DFT results

Formula & Symmetry & Functional & Mean electron mass [m_e] \\
\hline
C20H22N4O6 & P-1 & r²SCAN+rVV10 & 8.70 \\
ZrAs2O7 & Pnnm & r2SCAN & 0.53 \\
Na$_2$CaFeCl$_6$ & P1, No. 1 & r²SCAN+U & 21.00 \\
RbNa(NH2)2 & Pnma & r²SCAN+rVV10 & 0.45 \\
Li$_2$CeScSe$_4$ & P2/m, No. 10 & r2SCAN & 0.70 \\
Cs2TlRh3F12 & R-3m & r2SCAN & 4.60 \\
CuZnBr3 & C2/m & r²SCAN+rVV10 & 0.32 \\
SrB$_4$O$_7$ & Pmn2$_1$, No. 31 & r2SCAN & 1.50 \\
C5H9N3O2 & P21/c & r²SCAN+rVV10 & 2.20 \\
Na2MnTiF8 & Cmmm & r²SCAN+U & 34.00 \\
Fr$_3$AuS$_2$ & R-3c, No. 167 & r²SCAN+rVV10 & 0.44 \\
rock-salt NaF & Fm-3m & r2SCAN & 0.57 \\